First-principles data

With DFT-PBE, we obtain for Hg2Zn2S3Se (Pm) a softest optical mode frequency at q = 0 (negative if unstable) of 10.36 cm^-1.
With DFT-PBE, we obtain for trigonal Mg2PBr (P3m1, No. 156) ((0001)-plane biaxial strain: -3.6%) a softest optical mode frequency at q = 0 (negative if unstable) of 71.07 cm^-1.
Calculations on a two-dimensional structure of BN (uniaxial ε = +1.2% along the shortest lattice translation) with DFT (r2SCAN) yield a softest optical mode frequency at q = 0 (negative if unstable) of 829.8 cm^-1.
With DFT-PBE, we obtain for orthorhombic BiSbO4 (Cmmm, No. 65) (+2.4% strain along [001], no Poisson relaxation) a softest optical mode frequency at q = 0 (negative if unstable) of 85.54 cm^-1 and an average ε_∞ of 6.694.
Calculations on trigonal CdMgNF (P3m1, No. 156) ((0001)-plane biaxial strain: +1.5%) with DFT-PBEsol yield a softest optical mode frequency at q = 0 (negative if unstable) of 73.67 cm^-1.
With SevenNet-l3i5 (machine-learned potential), we obtain for trigonal GaIn2PAs2 (P3m1, No. 156) (ε_[0001] = +3%, uniaxial) a softest optical mode frequency at q = 0 (negative if unstable) of 53.11 cm^-1.
With r2SCAN+D3(BJ), we obtain for GeSiC2 (P-6m2) a softest optical mode frequency at q = 0 (negative if unstable) of 46.02 cm^-1, an average ε_∞ of 7.687 and a mean long-wavelength refractive index of 2.773.
Calculations on trigonal ordered Ba0.5Sr0.5Mg2Sb2 (P-3m1, No. 164) with PET-MAD-S 1.6 (machine-learned potential) yield a softest optical mode frequency at q = 0 (negative if unstable) of 45.79 cm^-1.
With WC, we obtain for orthorhombic PbIn3 (Cmmm, No. 65) (using the In3Ga cell parameters) a softest optical mode frequency at q = 0 (negative if unstable) of 38.31 cm^-1.
With DFT-PBEsol, we obtain for tetragonal ordered HgBr0.5I0.5 (I4mm, No. 107) (ε_biax = +3% in the (110) plane, all other strains zero) a softest optical mode frequency at q = 0 (negative if unstable) of 15.64 cm^-1, an average ε_∞ of 7.197 and a mean long-wavelength refractive index of 2.683.
With GFN1-xTB (tight binding), we obtain for zinc blende Si0.5Sn0.5 (+2% strain along [111], no Poisson relaxation) a softest optical mode frequency at q = 0 (negative if unstable) of 349.8 cm^-1.
With DFT (r2SCAN), we obtain for a two-dimensional structure of WS2 (uniaxial ε = +1% along the shortest lattice translation) a softest optical mode frequency at q = 0 (negative if unstable) of 291.3 cm^-1.